Pt8GeSi3 (Pm) by GGA-PBEsol => average Pt-site bond length (13 nearest neighbors) 2.859 Å
monoclinic MnFe2CoPt2 (P2/m) by GGA-PBE => average Pt-site bond length (13 nearest neighbors) 2.763 Å